Simulation summary

derived from displacements and Berry phases for the dielectric response (r2SCAN) predicts that CoMg2O8Ta2 in #15 has a lowest polar phonon frequency of 121 cm^-1.
derived from displacements and Berry phases for the dielectric response (r2SCAN) predicts that LiMnO4Ti in #15 has a lowest polar phonon frequency of 13 cm^-1.